First-principles data

r²SCAN predicts that the (001) surface of TlCu2Se2 in I4/mmm has an electron work function of 3.64 eV.
RPBE predicts that a (010)-oriented surface of BaSrGe3 in Cmcm has a hydrogen adsorption energy calculated with the RPBE functional of 0.19 eV.